Calculated properties

[HSE12s] Ca-Cu-Ga compound Ca2Cu2Ga [#15], (100) face, 13.7 Å film (remark: doubtful: it includes the strain energy of another functional's geometry): surface energy = 0.68 J/m²
[PET-OMat-S (machine-learned potential)] TaVSi (tantalum vanadium silicide) [#62], (001) face, 11.8 Å film: surface energy = 2.75 J/m²